Q: What does r²SCAN give for 155Gd Mössbauer spectroscopy of Gd₄NS₃Cl₃ (space group P6₃mc)?
A: The ⟨δ⟩ relative to the SmPd₃ source is 0.56 mm/s.

Q: What does r²SCAN give for 155Gd Mössbauer spectroscopy of Gd₂OSeF₂ (space group P6₃/m)?
A: The ⟨δ⟩ relative to the SmPd₃ source is 0.58 mm/s.

Task: estimate the r2SCAN+rVV10 result for 155Gd Mössbauer spectroscopy of BaGd₂S₄ (space group Pnma).
Answer: ⟨δ⟩ relative to the SmPd₃ source 0.50 mm/s

Q: What does r²SCAN give for 155Gd Mössbauer spectroscopy of Rb₂Gd₄Ag₄S₉ (space group C2/m)?
A: The ⟨δ⟩ relative to the SmPd₃ source is 0.56 mm/s.

Task: estimate the r²SCAN result for the 155Gd Mössbauer spectrum of Gd2RhAu (space group Amm2).
Answer: ⟨δ⟩ relative to the SmPd₃ source 0.15 mm/s

Task: estimate the r²SCAN result for 155Gd Mössbauer spectroscopy of GdPS₄ (space group I4₁/acd).
Answer: ⟨δ⟩ relative to the SmPd₃ source 0.63 mm/s

Task: estimate the r2SCAN+rVV10 result for 155Gd Mössbauer spectroscopy of Gd₄SiCl₆ (space group Pbam).
Answer: ⟨δ⟩ relative to the SmPd₃ source 0.60 mm/s

Task: estimate the r²SCAN result for the 155Gd Mössbauer spectrum of Gd3SbO3 (space group C2/m).
Answer: ⟨δ⟩ relative to the SmPd₃ source 0.52 mm/s

Task: estimate the r²SCAN result for 155Gd Mössbauer spectroscopy of Gd₂Pt (space group Pnma).
Answer: ⟨δ⟩ relative to the SmPd₃ source 0.08 mm/s

Q: What does r²SCAN give for 155Gd Mössbauer spectroscopy of Gd₄BC₂Br₃ (space group P2₁/m)?
A: The ⟨δ⟩ relative to the SmPd₃ source is 0.47 mm/s.

Q: What does r²SCAN give for the 155Gd Mössbauer spectrum of Gd2SiO4(CO3) (space group P-1)?
A: The ⟨δ⟩ relative to the SmPd₃ source is 0.58 mm/s.

Task: estimate the r²SCAN result for the 155Gd Mössbauer spectrum of Gd3Y13O24 (space group P1).
Answer: ⟨δ⟩ relative to the SmPd₃ source 0.48 mm/s